First-principles data

hydroxylated β-Ga2O3(010) surface with 5.8 terminal and 5.8 bridging OH groups per nm², Ga atom (in CH2Ga; bonded to C, and to 3 O of the surface) of the adsorbed product of the step O-GaMe2* → O-Ga(CH2)* + CH4 (earlier: GaMe3 binds at O-H and loses Me as CH4), adsorbed at a surface density of 0.73 × 10¹⁴ per cm² by r2SCAN+rVV10 (remark: the product may have lower forms) -> length of the Ga–C bond 1.92 angstrom, shortest Ga–O bond length to the surface 1.83 angstrom, Ga-O bond length to surface (max) 1.98 angstrom, z coordinate relative to the highest non-hydrogen atom of the slab without adsorbate -0.4 angstrom